Computed values

| Crystal | Method | Remark | Differential adsorption energy of atomic oxygen at the coverage reached [eV] | Mean adsorption energy of oxygen [eV] |
|---|---|---|---|---|
| oxygen on the (0001) face of ruthenium after a 1-langmuir dose of O2 at 200 K | the mean of r²SCAN and BEEF-vdW | - | -2.26 | -2.62 |
| oxygen on the (110) face of molybdenum after a 1.35-langmuir dose of O2 at 350 K | BEEF-vdW (VASP) | - | -3.77 | -4.02 |
| oxygen on Cu(111), after 10 L of O2 at 450 K | the mean of r²SCAN and BEEF-vdW | a bulk oxide is more stable; a saddle wasn't confirmed | -1.55 | -1.60 |
| oxygen on the (0001) face of osmium after a 30-langmuir dose of O2 at 400 K | BEEF-vdW (VASP) | - | -1.65 | -2.05 |
| oxygen on the (111) face of rhodium after a 255-langmuir dose of O2 at 200 K | r²SCAN (VASP) | - | -1.55 | -1.89 |
| oxygen left on a one-atom-thick rhodium overlayer on the (111) face of iridium by an exposure of 30 L to O2 at 400 K | BEEF-vdW (VASP) | - | -1.34 | -1.58 |
| oxygen left on a one-atom-thick rhodium overlayer on the (0001) face of ruthenium by an exposure of 10 L to O2 at 450 K | the mean of r²SCAN and BEEF-vdW | - | -1.68 | -1.78 |
| oxygen on W(110), after 114 L of O2 at 400 K | r²SCAN (VASP, runs: 64) | - | -3.91 | -4.11 |
| oxygen on the (111) face of platinum after a 1-langmuir dose of O2 at 250 K | r²SCAN (VASP) | - | -1.20 | -1.17 |
| oxygen on Co(0001), after 3 L of O2 at 350 K | BEEF-vdW (VASP) | - | -2.04 | -2.32 |
| oxygen on the (111) face of iridium after a 50-langmuir dose of O2 at 280 K | BEEF-vdW (VASP) | - | -0.62 | -1.27 |
| oxygen on the (110) face of vanadium after a 1000-langmuir dose of O2 at 250 K | r²SCAN (VASP) | - | -2.68 | -4.55 |
| oxygen on a monolayer of Ru on Pt(111), after 3 L of O2 at 350 K | the mean of r²SCAN and BEEF-vdW | - | -2.62 | -3.02 |
| oxygen on the (110) face of niobium after a 1000-langmuir dose of O2 at 250 K | r²SCAN (VASP) | - | -3.73 | -4.50 |